Calculated properties

Crystal	Space group	Case	Functional	Remark	Result
Ac2PH2Br	P-3m1	neutral P vacancy defect, 24-atom cell, from the pure elements	HSE06	doubtful: it includes the strain energy of another functional's geometry	defect formation enthalpy ΔHf 4.44 eV
NiSnO3 (nickel stannate)	R-3	(10-11) face, 8.6 Å film	SOGGA	-	electron affinity 5.50 eV
MnFe6Ge6	P6/mmm	-	r²SCAN	doubtful	polycrystalline shear modulus in the Voigt-Reuss-Hill approximation 73.20 GPa; Hill Young's modulus EH 183.9 GPa; elastic stiffness c11 252.6 GPa; elastic stiffness c12 85.54 GPa; elastic stiffness c13 47.56 GPa; elastic stiffness c33 265.7 GPa
Ca4AuZn	P4/mmm	(101) surface, 10.5 Å film	PBEsol	-	work function Φ 2.71 eV
ScZn2 (10-10)	P63/mmc	13.5 Å film	vdW-DF-C09	-	D(E) averaged from about 0.2 eV below to about 0.2 eV above EF 0.915 states/eV per atom
TiSnTaS6	Cm	2D form, 2 layers	HSE06+D3(BJ)	doubtful	work function Φ 5.61 eV
MgWO4 (magnesium tungstate)	C2/c	2D form, 1 layer	rev-vdW-DF2	-	E_form -2.53 eV per atom
MgHg5SeTe5	P1	-	r²SCAN	-	unit cell dimension a 4.604 Å; length of lattice vector b 9.187 Å; cell parameter along the c axis 10.20 Å
Na4Al2Sc2Te3Se5	Cm	-	revTPSS	doubtful: it includes the strain energy of another functional's geometry	Na2AlScTe4–Na2AlScSe4 mixing energy (P2/m endmembers as reference) 22.89 meV per atom
MoGa5	C2/c	Sn substituting for Ga (10-fold site), 1 in 30	PBEsol	-	energy of substitution 0.97 eV
TiVMo2N4 (11-20)	P-6m2	4.2 Å film	WC	-	D(E) averaged from about 0.2 eV below to about 0.2 eV above EF 0.704 states/eV per atom
MgAcReO6 (11-20)	P312	10.5 Å film	HSEsol	-	IP 7.24 eV
LaNiBi (110)	F-43m	4.7 Å film	BLYP	-	IP 3.01 eV
In6TeS3Se2	P3m1	O at the S position (site 2 of 3), 1 in 9	DD-r2SCANH	doubtful	calculated maximum gap around the Fermi energy 0.900 eV; calculated E_LUMO − E_HOMO 0.900 eV
Ta4Cr (100)	I4/m	3.6 Å film	HSE06	-	D(E) averaged from about 0.2 eV below to about 0.2 eV above EF 0.720 states/eV per atom; spin polarization ratio near the Fermi energy -9.98 %; maximum spin magnetic moment on a single atom 4.141 Bohr magnetons
Fe2Pd8Ag	-	(100) film, about 13 Å thick (on the ordered crystal's own axes), with Mn for the outermost Fe	r²SCAN	-	D(E) averaged from about 0.2 eV below to about 0.2 eV above EF 0.622 states/eV per atom; spin polarization ratio near the Fermi energy -24.35 %; maximum spin magnetic moment on a single atom 4.396 Bohr magnetons
Ta3Nb3In2	I4mm	-	HISS	-	D(E) averaged from about 0.4 eV below to about 0.4 eV above EF 0.419 states/eV per atom; Ta3In–Nb3In mixing energy (P4/mmm endmembers as reference) -4.377 meV per atom
MgAuSb	-	(110)-oriented film, about 11 Å thick (on the ordered crystal's own axes)	vdW-DF2	-	D(E) averaged from about 0.2 eV below to about 0.2 eV above EF 0.217 states/eV per atom
CdSiP2 (cadmium silicon phosphide)	I-42d	Cu at the Cd position, 1 in 8	HSE06	doubtful: it includes the strain energy of another functional's geometry	energy of substitution 1.19 eV
Cs2SiH6	Fm-3m	neutral Cs vacancy defect, 36-atom cell, from the pure elements	HSE06	doubtful: it includes the strain energy of another functional's geometry	defect formation enthalpy ΔHf 4.07 eV
Zr4RhGe (100)	I422	6.5 Å film	r2SCAN+SOC	-	D(E) averaged from about 0.2 eV below to about 0.2 eV above EF 1.023 states/eV per atom
SnW2MoS8	Pmm2	-	r²SCAN	-	D(E) averaged from about 0.4 eV below to about 0.4 eV above EF 0.187 states/eV per atom
Y5GeTe4 (001)	I4/m	9.0 Å film	r²SCAN	-	mean nearest-neighbor separation 2.924 Å; z_max − z_min of the slab's atomic positions 6.514 Å; min. internuclear distance 2.742 Å
Cs2CuAuCl6	I4/mmm	-	r²SCAN	-	calculated energy gap 0.49 eV